[PBEsol on r2SCAN+rVV10 geometries] Al_Zn at the 180° domain wall parallel to (21-30) in hexagonal wurtzite ZnO, an IDB* with a kink every 2½ cells, whose step moves those kinks, charge +1, one defect per 89 Å² of wall (remark: not checked against measurements; uncorrected for its images' field, which can attract the wall): barrier for the wall to step through the defect (easier direction) = 0.574 eV, barrier for the wall to step through the defect (harder direction) = 0.576 eV, highest overall climb for the wall to pass the defect (easier direction) = 0.592 eV, highest overall climb for the wall to pass the defect (harder direction) = 0.647 eV